{"compound": "VMn5C3", "space_group": "P2/m", "method": "DFT-r2SCAN", "K0 [GPa]": 161}
{"compound": "B3NO6", "space_group": "P1", "method": "DFT-r2SCAN", "K0 [GPa]": 15}
{"compound": "Cu3Co9O16", "space_group": "Cm", "method": "r2SCAN+U", "K0 [GPa]": 214}
{"compound": "BaHf15O31", "space_group": "P1", "method": "DFT-r2SCAN", "K0 [GPa]": 184}
{"compound": "manganese copper gallium germanide (Mn3Cu3GaGe)", "space_group": "Amm2", "method": "DFT-r2SCAN", "K0 [GPa]": 103}
{"compound": "AcCoNi2", "space_group": "R-3m", "method": "DFT-PBEsol", "K0 [GPa]": 93}
{"compound": "lutetium gallium oxide (Lu3GaO6)", "space_group": "Ia-3", "method": "r2SCAN+U", "K0 [GPa]": 167}
{"compound": "ReW2CrSrNa3O12", "space_group": "P1", "method": "r2SCAN+U", "K0 [GPa]": 156}
{"compound": "titanium molybdenum cobalt germanide (TiMoCo2Ge2)", "space_group": "I-42d", "method": "r2SCAN+rVV10", "K0 [GPa]": 196}
{"compound": "CaPb3OSe3", "space_group": "P4/mmm", "method": "r2SCAN+rVV10", "K0 [GPa]": 58}
{"compound": "MoNiMgLiO4", "space_group": "I-4m2", "method": "r2SCAN+U", "K0 [GPa]": 168}
{"compound": "SrFeAlTiN2", "space_group": "P21/m", "method": "DFT-PBEsol", "K0 [GPa]": 124}